Relaxed structures from a DFT study of Hf on La's site next to interstitial O in La2O3 (P-3m1)

They can include metastable forms, forms that only their symmetry keeps from distorting, and reference structures, such as a clean host or a free molecule. Many lattices were held, and may come from another functional. Learned potentials proposed many of the starting structures, and made any amorphous part.

A supercell with the defect (1 Hf, 95 La and 145 O atoms, charge -1), relaxed in r2SCAN:
241
Lattice="-11.8057 0 -12.254 11.8057 0 -12.254 -11.8057 -13.6321 0" pbc="T T T"
La -5.912 -7.946 -22.981
La -3.932 -4.545 -22.998
La -1.97 -1.148 -22.996
O -9.839 -12.498 -22.337
O -7.875 -9.094 -22.338
O -5.906 -5.674 -22.34
O -3.947 -2.267 -22.339
O -0.001 -2.286 -22.337
O -7.862 -11.366 -20.556
O -9.84 -7.949 -20.557
O -3.935 -4.546 -20.553
O -1.973 -1.142 -20.558
O 1.973 -1.142 -20.557
O -11.806 -11.365 -20.529
O -5.927 -7.936 -20.53
La -13.787 -12.506 -19.902
La -9.825 -12.506 -19.902
La -11.805 -9.08 -19.898
La -7.881 -9.094 -19.879
La -3.949 -9.089 -19.879
La -5.91 -5.674 -19.889
La -1.974 -5.692 -19.904
La -3.943 -2.27 -19.893
La -0.001 -2.275 -19.885
O -13.809 -10.202 -18.426
O -9.803 -10.203 -18.426
O -5.86 -10.233 -18.414
O -7.866 -6.788 -18.387
O -3.927 -6.827 -18.395
O -5.9 -3.399 -18.379
O -1.977 -3.429 -18.394
O 1.976 -3.428 -18.394
O -0.001 -0.052 -18.423
O -3.97 -0.022 -18.405
O 3.97 -0.022 -18.406
La -11.806 -11.365 -17.015
La -15.724 -11.373 -16.868
La -7.888 -11.373 -16.868
La -3.942 -11.361 -16.858
La -13.756 -7.963 -16.862
La -9.856 -7.963 -16.862
La -1.969 -7.955 -16.864
La -5.896 -7.942 -16.875
La -0.001 -4.558 -16.88
La -7.87 -4.543 -16.867
La -3.93 -4.534 -16.875
La -5.893 -1.133 -16.869
La -1.963 -1.125 -16.866
La 1.963 -1.125 -16.867
La 5.893 -1.133 -16.869
O -13.793 -12.51 -16.298
O -9.818 -12.511 -16.297
O -15.756 -9.085 -16.251
O -11.807 -9.077 -16.283
O -7.856 -9.086 -16.251
O -17.705 -12.496 -16.206
O -5.906 -12.497 -16.206
O -3.932 -9.092 -16.212
O 0 -9.095 -16.21
O -9.838 -5.677 -16.207
O -5.899 -5.667 -16.218
O -1.979 -5.688 -16.219
O 1.977 -5.687 -16.219
O -7.859 -2.266 -16.203
O -3.934 -2.27 -16.206
O 0 -2.293 -16.243
O 3.934 -2.27 -16.206
O -11.805 -11.371 -14.788
O -15.694 -11.392 -14.435
O -7.917 -11.393 -14.435
O -3.949 -11.362 -14.413
O -13.724 -7.975 -14.432
O -9.888 -7.975 -14.433
O -1.965 -7.957 -14.423
O 1.965 -7.957 -14.423
O -5.857 -7.919 -14.44
O -11.805 -4.565 -14.4
O -0.001 -4.607 -14.443
O -7.876 -4.549 -14.419
O -3.927 -4.529 -14.421
O 3.927 -4.529 -14.421
O -9.837 -1.146 -14.417
O -5.883 -1.125 -14.404
O -1.967 -1.084 -14.432
O 1.97 -1.085 -14.433
O 5.885 -1.126 -14.404
La -17.673 -12.483 -13.764
La -5.938 -12.483 -13.764
La -1.977 -12.503 -13.753
La -15.754 -9.08 -13.783
La -7.857 -9.08 -13.784
La -3.933 -9.086 -13.76
La 0 -9.094 -13.757
La -13.774 -5.713 -13.762
La -9.837 -5.715 -13.761
La -5.893 -5.666 -13.763
La -1.971 -5.686 -13.763
La 1.97 -5.686 -13.764
La -11.805 -2.287 -13.751
La -7.857 -2.271 -13.755
La 0 -2.295 -13.78
La 7.858 -2.272 -13.755
La -3.905 -2.249 -13.764
La 3.906 -2.249 -13.763
La -13.661 -12.435 -13.717
La -9.949 -12.436 -13.718
La -11.807 -9.222 -13.719
O -11.805 -11.368 -12.368
O -17.709 -10.227 -12.251
O -5.903 -10.227 -12.251
O -1.96 -10.226 -12.257
O 1.96 -10.226 -12.256
O -15.735 -6.811 -12.25
O -7.877 -6.812 -12.251
O -3.923 -6.815 -12.251
O 3.923 -6.815 -12.252
O -5.901 -3.402 -12.256
O 5.902 -3.402 -12.256
O -11.806 -0.004 -12.252
O -7.875 -0.003 -12.255
O 7.875 -0.003 -12.254
O -15.685 -13.604 -12.19
O -7.925 -13.604 -12.191
O -14.209 -9.973 -12.224
O -9.402 -9.973 -12.224
O -11.806 -6.877 -12.183
O 0 -6.836 -12.242
O -13.775 -3.406 -12.245
O -9.836 -3.406 -12.245
O -1.968 -3.411 -12.246
O 1.966 -3.411 -12.246
O 0.001 -0.517 -12.214
La -15.714 -11.313 -10.769
La -7.897 -11.314 -10.769
La -13.802 -7.999 -10.764
La -9.81 -7.999 -10.765
La -1.91 -1.141 -10.762
La 1.91 -1.14 -10.762
La -19.665 -11.364 -10.747
La -3.946 -11.365 -10.747
La 0 -11.365 -10.738
La -1.968 -7.953 -10.743
La 1.968 -7.953 -10.744
La -5.894 -7.946 -10.727
La -11.806 -4.572 -10.738
La 0 -4.556 -10.722
La -7.875 -4.545 -10.743
La -3.931 -4.535 -10.744
La 3.93 -4.535 -10.744
La -9.836 -1.148 -10.741
La -5.88 -1.127 -10.744
La 5.881 -1.127 -10.744
Hf -11.806 -11.363 -10.429
O -17.703 -12.486 -10.092
O -5.908 -12.487 -10.092
O -1.968 -12.498 -10.083
O -13.544 -12.368 -10.138
O -10.068 -12.368 -10.137
O -11.808 -9.355 -10.138
O -3.93 -9.094 -10.084
O 0 -9.097 -10.08
O -13.783 -5.691 -10.085
O -9.829 -5.691 -10.085
O -5.9 -5.673 -10.086
O -1.971 -5.683 -10.079
O 1.97 -5.683 -10.079
O -7.859 -2.266 -10.084
O -3.919 -2.273 -10.085
O 3.919 -2.273 -10.086
O -15.792 -9.059 -9.994
O -7.819 -9.06 -9.995
O 0 -2.334 -9.981
O -15.696 -11.385 -8.323
O -7.914 -11.386 -8.323
O -3.943 -11.366 -8.302
O -13.733 -7.98 -8.308
O -9.878 -7.982 -8.309
O -5.878 -7.936 -8.277
O -1.965 -7.949 -8.303
O -11.806 -4.563 -8.295
O 0 -4.568 -8.267
O -7.87 -4.545 -8.299
O -3.933 -4.534 -8.297
O 3.933 -4.534 -8.298
O -5.885 -1.134 -8.304
O -1.961 -1.093 -8.301
O 1.963 -1.093 -8.301
O 5.886 -1.134 -8.304
O -11.805 -11.363 -8.218
La -9.832 -5.692 -7.65
La -17.695 -12.49 -7.649
La -13.776 -12.495 -7.58
La -9.834 -12.494 -7.58
La -5.916 -12.49 -7.65
La -11.805 -9.089 -7.58
La -7.856 -9.089 -7.626
La -3.923 -9.094 -7.625
La -5.896 -5.675 -7.635
La -1.973 -5.686 -7.627
La 1.974 -5.686 -7.627
La -7.862 -2.269 -7.639
La -3.922 -2.266 -7.648
La 0.001 -2.284 -7.615
La 3.924 -2.266 -7.649
O -5.946 -10.232 -6.16
O -15.723 -13.616 -6.124
O -11.806 -13.624 -6.094
O -7.887 -13.615 -6.124
O -13.771 -10.243 -6.111
O -9.84 -10.243 -6.11
O -11.804 -6.852 -6.121
O -7.879 -6.828 -6.141
O -3.94 -6.788 -6.133
O 0 -6.801 -6.131
O -5.905 -3.399 -6.126
O -1.972 -3.394 -6.127
O 1.973 -3.394 -6.127
La -11.806 -11.371 -4.592
La -7.864 -11.362 -4.604
La -9.836 -7.955 -4.61
La -5.909 -7.942 -4.621
La 0 -4.557 -4.606
La -7.876 -4.534 -4.62
La -3.936 -4.543 -4.614
La -1.97 -1.143 -4.598
La 1.97 -1.143 -4.599
O -7.874 -9.093 -3.958
O -5.907 -5.667 -3.964
O -1.968 -5.677 -3.953
O -13.778 -12.502 -3.942
O -9.834 -12.502 -3.941
O -3.946 -2.266 -3.949
O 0 -2.285 -3.948
O -11.806 -11.368 -2.16
O -7.856 -11.362 -2.159
O -5.948 -7.92 -2.186
O -3.929 -4.549 -2.166
O -1.968 -1.146 -2.163
La -9.829 -12.502 -1.499
La -7.871 -9.086 -1.507
La -5.912 -5.667 -1.509

A supercell with the defect (1 Hf, 95 La and 144 O atoms, charge +1), relaxed in r2SCAN:
240
Lattice="-11.8057 0 -12.254 11.8057 0 -12.254 -11.8057 -13.6321 0" pbc="T T T"
La -5.951 -7.94 -23.018
La -3.951 -4.576 -23.006
La -2.043 -1.184 -22.992
O -7.927 -9.086 -22.37
O -0.016 -2.225 -22.381
O -5.92 -5.694 -22.338
O -3.934 -2.31 -22.348
O -9.839 -12.49 -22.166
O -5.921 -7.96 -20.578
O -1.994 -1.15 -20.562
O -11.825 -11.341 -20.493
O -7.852 -11.342 -20.494
O -9.837 -7.903 -20.548
O -3.944 -4.567 -20.546
O 1.968 -1.151 -20.496
La -13.767 -12.508 -19.893
La -11.788 -9.071 -19.886
La -7.888 -9.071 -19.887
La -3.959 -9.111 -19.916
La -5.915 -5.694 -19.887
La -1.977 -5.693 -19.895
La -3.943 -2.297 -19.885
La -0.012 -2.261 -19.891
La -9.838 -12.487 -19.816
O -13.811 -10.207 -18.359
O -9.837 -10.182 -18.385
O -5.866 -10.206 -18.361
O -7.86 -6.809 -18.373
O -3.946 -6.838 -18.363
O -5.903 -3.384 -18.357
O -1.979 -3.413 -18.364
O 1.966 -3.427 -18.384
O -3.96 -0.004 -18.364
O -0.038 -0.015 -18.381
O 3.972 -0.014 -18.381
La -15.754 -11.351 -16.855
La -11.823 -11.352 -16.86
La -7.853 -11.352 -16.861
La -3.922 -11.352 -16.855
La -5.895 -7.95 -16.86
La -1.975 -7.969 -16.865
La -13.78 -7.949 -16.86
La -9.838 -7.946 -16.864
La -7.868 -4.526 -16.862
La -3.933 -4.545 -16.854
La -0.002 -4.55 -16.868
La -5.909 -1.127 -16.857
La -1.975 -1.137 -16.852
La 1.967 -1.142 -16.865
La 5.91 -1.137 -16.852
O -17.744 -12.464 -16.16
O -13.789 -12.491 -16.195
O -9.838 -12.488 -16.241
O -5.888 -12.491 -16.196
O -15.743 -9.087 -16.163
O -11.806 -9.084 -16.203
O -7.869 -9.084 -16.203
O -3.932 -9.088 -16.163
O -0.01 -9.137 -16.19
O -9.837 -5.663 -16.208
O -5.912 -5.67 -16.197
O -1.97 -5.699 -16.204
O 1.966 -5.694 -16.201
O -3.945 -2.272 -16.172
O -0.001 -2.275 -16.209
O 3.935 -2.275 -16.209
O -7.917 -2.247 -16.171
O -9.838 -0.718 -14.558
O -15.791 -11.375 -14.381
O -11.813 -11.358 -14.43
O -7.863 -11.359 -14.431
O -3.885 -11.375 -14.381
O -1.923 -7.986 -14.393
O 1.967 -8.01 -14.354
O -13.782 -7.947 -14.406
O -9.837 -7.929 -14.42
O -5.893 -7.949 -14.406
O -11.797 -4.488 -14.413
O -7.877 -4.488 -14.412
O -3.928 -4.549 -14.409
O 0 -4.548 -14.428
O 3.935 -4.548 -14.428
O -1.97 -1.136 -14.403
O 1.968 -1.128 -14.433
O 5.906 -1.136 -14.403
O -5.95 -1.107 -14.319
La -17.814 -12.455 -13.79
La -13.783 -12.489 -13.757
La -9.838 -12.488 -13.765
La -5.893 -12.49 -13.757
La -1.863 -12.456 -13.788
La 0.024 -9.2 -13.806
La -15.745 -9.087 -13.753
La -11.803 -9.085 -13.76
La -7.871 -9.086 -13.761
La -3.929 -9.086 -13.753
La -13.76 -5.666 -13.762
La -9.837 -5.659 -13.773
La -5.915 -5.667 -13.762
La -1.956 -5.694 -13.765
La 1.967 -5.688 -13.762
La -3.944 -2.274 -13.751
La 0.008 -2.274 -13.763
La 3.928 -2.275 -13.763
La 7.879 -2.274 -13.75
La -11.72 -2.203 -13.795
La -7.956 -2.202 -13.795
O -23.215 -13.395 -12.356
O -20.073 -13.395 -12.356
O 1.97 -10.669 -12.365
O -17.891 -10.315 -12.372
O -1.784 -10.317 -12.373
O -9.838 -3.216 -12.398
O -11.789 -13.616 -12.252
O -7.886 -13.617 -12.252
O -13.776 -10.231 -12.263
O -9.838 -10.213 -12.279
O -5.902 -10.232 -12.263
O -11.81 -6.782 -12.274
O -7.866 -6.783 -12.274
O -3.913 -6.817 -12.25
O 1.968 -3.415 -12.273
O -15.764 -6.818 -12.25
O 0.031 -6.79 -12.214
O 3.903 -6.791 -12.216
O -13.78 -3.42 -12.228
O -5.894 -3.42 -12.227
O -1.956 -3.414 -12.243
O 5.891 -3.414 -12.243
O -3.927 -0.023 -12.204
O 7.865 -0.021 -12.208
La -15.748 -11.41 -10.764
La -3.928 -11.409 -10.764
La -13.8 -7.968 -10.754
La -5.876 -7.968 -10.755
La -9.838 -7.899 -10.786
La -1.918 -7.939 -10.764
La -3.921 -4.576 -10.752
La -11.853 -4.519 -10.767
La -7.823 -4.518 -10.768
La -1.964 -1.141 -10.77
La 5.898 -1.142 -10.77
La -19.72 -11.375 -10.705
La 0.043 -11.376 -10.705
La -11.804 -11.349 -10.732
La -7.872 -11.349 -10.732
La 1.968 -7.84 -10.725
La -0.003 -4.518 -10.741
La 3.939 -4.519 -10.741
La -5.826 -1.184 -10.738
La -9.837 -1.081 -10.703
La 1.968 -1.097 -10.73
O -15.793 -9.121 -10.156
O -3.883 -9.12 -10.157
O -9.838 -5.586 -10.167
O -17.747 -12.538 -10.129
O -13.769 -12.488 -10.098
O -9.838 -12.466 -10.082
O -5.906 -12.489 -10.099
O -1.929 -12.537 -10.13
O -11.803 -9.072 -10.109
O -7.873 -9.072 -10.108
O 0.058 -9.087 -10.117
O -13.777 -5.691 -10.09
O -5.901 -5.691 -10.09
O -1.952 -5.694 -10.084
O 1.968 -5.637 -10.051
O -3.937 -2.31 -10.092
O 3.915 -2.25 -10.087
O -7.855 -2.224 -10.128
O 0.02 -2.249 -10.088
O -9.837 -7.855 -8.4
O -2.014 -1.159 -8.374
O 5.949 -1.16 -8.375
O -15.771 -11.379 -8.334
O -3.905 -11.377 -8.336
O -13.812 -7.962 -8.32
O -5.865 -7.961 -8.32
O -1.948 -7.96 -8.324
O -3.928 -4.567 -8.291
O -11.827 -4.525 -8.321
O -7.849 -4.523 -8.321
O -0.014 -4.533 -8.285
O 3.949 -4.533 -8.285
O -5.876 -1.15 -8.309
O -11.803 -11.351 -8.233
O -7.873 -11.351 -8.233
O 1.967 -1.084 -8.222
La -5.88 -12.536 -7.65
La -3.912 -9.109 -7.662
La -11.773 -9.033 -7.666
La -7.902 -9.033 -7.666
La -9.837 -5.627 -7.68
La -17.716 -12.51 -7.639
La -13.796 -12.536 -7.65
La -9.839 -12.458 -7.593
La -5.895 -5.692 -7.641
La -1.956 -5.694 -7.633
La 1.967 -5.635 -7.609
La -7.858 -2.26 -7.636
La -3.928 -2.298 -7.63
La -0.037 -2.242 -7.645
La 3.972 -2.242 -7.643
O -9.837 -9.893 -6.238
O -0.292 -0.14 -6.185
O 4.226 -0.143 -6.185
O -13.817 -10.228 -6.089
O -5.859 -10.228 -6.089
O -11.812 -6.83 -6.14
O -7.866 -6.829 -6.141
O -3.924 -6.839 -6.109
O -0.009 -6.81 -6.119
O -5.893 -3.412 -6.11
O -1.968 -3.384 -6.104
O 1.968 -3.394 -6.104
O -3.912 -0.004 -6.108
O -9.838 -12.484 -4.991
La -11.828 -11.359 -4.724
La -7.849 -11.358 -4.724
La 1.968 -1.138 -4.716
La -9.84 -7.963 -4.625
La -5.896 -7.968 -4.61
La -7.871 -4.55 -4.614
La -3.937 -4.544 -4.6
La -0.001 -4.526 -4.609
La -1.962 -1.127 -4.603
O -13.737 -12.465 -3.905
O -7.863 -9.135 -3.936
O -5.902 -5.698 -3.95
O -1.958 -5.668 -3.944
O -3.926 -2.272 -3.918
O 0.046 -2.246 -3.918
O -11.447 -11.564 -2.311
O -8.228 -11.565 -2.312
O -3.942 -4.549 -2.155
O -5.947 -7.986 -2.142
O -1.92 -1.108 -2.066
La -7.895 -9.197 -1.553
La -5.914 -5.694 -1.512
Hf -9.838 -12.492 -1.314
